Q: What does PBEsol on HSE06 geometries give for zirconium-site aluminum next to interstitial hydrogen in monoclinic ZrO2 (P2_1/c, #14) (charge -1, spin 1/2, about C1 symmetry, nucleus: Zr with 7 O at 2.08 to 2.25 Å, 3.31 Å from the atom with the most spin) (remark: hardly checked against measurements for such a metal; this charge is never the stable one; much of the isotropic part may be the PAW potential's error; the isotropic part is numerically unsure by about 3 MHz; the orbital term is left out, and may be large; the isotropic part lacks core polarization)?
A: The ⁹¹Zr isotropic hyperfine coupling constant is 18.8 MHz.

Q: What does DFT-HSE06 give for W on Hf's site next to interstitial H in HfZrO4 (Pc) (polar orthorhombic phase, Hf and Zr in alternate (001) planes, charge 0, spin 1/2, about C1 symmetry, nucleus: Zr with 7 O at 2.04 to 2.26 Å, 3.49 Å from the atom with the most spin) (remark: hardly checked against measurements for such a metal; the isotropic part is numerically unsure by about 3 MHz; the isotropic part lacks core polarization)?
A: The ⁹¹Zr isotropic hyperfine coupling constant is -9.19 MHz.